DFT results

Within r²SCAN, orthorhombic SrPtCuGa₂ (#67) is found to have a density of states N(E) averaged over approximately E_F ± 0.4 eV of 0.436 states/eV per atom.